DFT results

SrTbF5 (P2_1/c) by hybrid DFT (HSE06) (remark: 4f levels left out) → computed electronic band gap 9.52 eV
CdSiN2 (Pmc2_1) by hybrid DFT (HSE06) → computed electronic band gap 2.41 eV
Ag2BeGeSe4 (I-4) by r2SCAN+rVV10 → computed electronic band gap 1.14 eV
Ba(IO3)2·H2O (C2/c) by hybrid DFT (HSE06) → computed electronic band gap 5.16 eV